Computed values

Compound & System & Method & Remark & Net Si growth per cycle (100 °C) [atoms/nm²] & Net Ti growth per cycle (100 °C) [atoms/nm²] & Net Si growth per cycle (200 °C) [atoms/nm²] & Net Ti growth per cycle (200 °C) [atoms/nm²] & Net Si growth per cycle (300 °C) [atoms/nm²] & Net Ti growth per cycle (300 °C) [atoms/nm²] \\
\hline
thermal ALD of TiSi2 on Si-terminated C49-TiSi2(021) (axes a < c < b) from Ti(CH3)Cl3, then Si3H8 & doses: 10 Pa for 2 s then 100 Pa for 10 s, with 5 s purges & a mean-field microkinetic model on rev-vdW-DF2 (worse than guessing on published processes) & this model missed its lab check; the model has no sink for the precursor's carbon, so any that stays limits growth; no growth of TiSi2, with solid C favoured; that may be false, as this functional puts deposition too far uphill & 0.00 & 0.00 & 0.00 & 0.00 & 0.00 & 0.00 \\